Calculated properties

Ge1 La3 S6 (space group Cmc21) by r2SCAN+rVV10 -> NN Ge–S separation 2.31 Å, NN La–S separation 2.81 Å
Bi3 F6 N1 (space group Pbcm) by r2SCAN meta-GGA -> NN Bi–F separation 2.23 Å, NN Bi–N separation 2.24 Å